DFT-r2SCAN predicts that LiAsF₆ (space group R-3, no. 148) has a per-atom electron population of the occupied As(4s) states of 0.6, a band center ε_4s − E_VBM of occupied As states of -8.31 eV, a per-atom electron population of the occupied As(4p) states of 0.9, a band center ε_4p − E_VBM of occupied As states of -4.55 eV, a per-atom electron population of the occupied F(2p) states of 5.6 and a band center ε_2p − E_VBM of occupied F states of -1.60 eV. DFT-r2SCAN gives TiCrGaC (space group P-3m1, no. 164) a per-atom electron population of the occupied Ga(4p) states of 2.3, a normalized first moment of the occupied Ga 4p projected density of states about EF of -2.85 eV, a per-atom electron population of the occupied C(2p) states of 3.3 and a normalized first moment of the occupied C 2p projected density of states about EF of -3.93 eV. r²SCAN+rVV10 predicts that Ba₂Ag₃BiSb₄ (space group P-4m2, no. 115) has a Fermi-level density of states of 0.19 per eV per atom. DFT-r2SCAN predicts that HfTiB₄ (space group P6/mmm, no. 191) has an ε′(633 nm) of 1.3 and an optical dielectric constant (imaginary part, 633 nm) of 23. DFT-r2SCAN predicts that LaPTe (space group Pnma, no. 62) has a r2SCAN gap without SOC of 0.68 eV. DFT-r2SCAN predicts that Mg₈In₂Bi (space group C2/m, no. 12) has a reflectance (λ = 450 nm) of 81 %, a reflectance (λ = 550 nm) of 81 %, a reflectance (λ = 633 nm) of 80 % and a reflectance (λ = 650 nm) of 80 %. DFT-r2SCAN gives Y₂FeAuC (space group P4/mmm, no. 123) a reflectance (λ = 450 nm) of 48 %, a reflectance (λ = 550 nm) of 51 %, a reflectance (λ = 633 nm) of 47 % and a reflectance (λ = 650 nm) of 46 %. DFT-r2SCAN gives Zr₃RhGa₅ (space group P-62m, no. 189) an ε′(633 nm) of 12 and an optical dielectric constant (imaginary part, 633 nm) of 24.